Calculated properties

## unsupported 6-cation-layer (010) slab cleaved from ferroelectric o-ZrO₂ (Pca21), polar axis c, bare 2×1 supercell (54 Å²), 1 La_Zr and 1 H_i in the second cation layer
LDA on r2SCAN+rVV10 geometries results
remark: not checked against measurements
energy to dissolve hexagonal La₂O₃ along with H₂O in the host and precipitate monoclinic ZrO₂: -1.317 eV per La
dopant-induced shift in the vacuum-level step ΔE_vac (dopant side minus far side): -0.06 eV